DFT results

NbW$_{3}$Se$_{5}$Te$_{3}$ [P3m1], +1.5% [0001] uniaxial strain by MGGAC (remark: doubtful: the run may have ended in a false, metastable or unconverged electronic or spin state) => density of states within about 0.4 eV of the Fermi level 0.236 states/eV per atom
ZrRh$_{6}$Al [P4/mmm] by SevenNet-0 (machine-learned potential) => bulk modulus 196 GPa